{"compound": "Hf8CN7", "space_group": "P2/m", "system": "neutral N vacancy (site 4 of 5), 32-atom cell, from the pure elements", "method": "r2SCAN meta-GGA", "remark": "doubtful", "E_f [eV]": 3.62}
{"compound": "2H-niobium ditelluride", "system": "Te_i^{×} center, in the tellurium-rich limit, using a cell of 24 atoms", "method": "HSE06+D3(BJ)", "remark": "doubtful: it includes the strain energy of another functional's geometry", "E_f [eV]": 0.77}
{"compound": "Ge3Si6C", "space_group": "Imm2", "system": "V_Ge^{×} center (site 3 of 3), relative to the pure elements, supercell of 50 atoms", "method": "HSE06 hybrid DFT", "remark": "doubtful: it includes the strain energy of another functional's geometry", "E_f [eV]": 2.34}
{"compound": "SnSiGe2", "space_group": "P3m1", "system": "Ge_Si^{×} center (next to 1 Ge and 3 Si), relative to the pure elements, supercell of 32 atoms", "method": "r2SCAN meta-GGA", "E_f [eV]": -0.12}